Calculated properties

formula; space group; functional; result
8H-SiC; P63mc; r2SCAN meta-GGA; "largest Pockels coefficient 0.39 pm/V; largest n3r 6.84 pm/V; largest n3r over the permittivity along the field 0.68 pm/V"
Mg4Te3S; Pmn21, No. 31; r²SCAN and r²SCAN+rVV10; "largest Pockels coefficient 0.45 pm/V; largest n3r 4.74 pm/V"